Calculated properties

Crystal, Space group, Case, Functional, Result, lab value
SrSi6N8, Imm2, -, r²SCAN, electronic contribution to the dielectric constant 4.30; ionic permittivity 8.49; real part of the refractive index 2.07; n_max − n_min 0.054; below-gap reflectance 0.122; electronic polarizability αe 22.0 Å³ per formula unit, -
Cd2SeS, P-4m2, at 300 K, r2SCAN+rVV10, lattice thermal conductivity (kL) 6.8 W/(m·K); lattice thermal conductivity without isotope scattering 7.0 W/(m·K); phonon thermal conductivity for a grain size of 100 nm 3.2 W/(m·K); phononic thermal diffusivity 4.7 mm²/s; isochoric heat capacity Cv 1.47 MJ/(m³ K); anharmonic phonon line width in % of frequency (heat-capacity-weighted average) 2.1, -
Cu2CdSiS4, I-42m, -, r²SCAN, convex hull distance ΔE_hull 0.0 meV atom⁻¹; energy of cohesion 3.81 eV/atom; crystal density 4.31 g/cc, "Cu2CdSiS4 (low-temperature, orthorhombic, Pmn21): density = 4.2621 g/cm³ (X-ray density)"
B2 Ba1 Be2 F2 O6 Zn1, "P-3, no. 147", T/K = 300, r²SCAN, lattice thermal conductivity along the a axis 6.1 W/(m·K); κ_lat (b axis) 6.1 W/(m·K); lattice thermal conductivity along the c axis 2.3 W/(m·K), -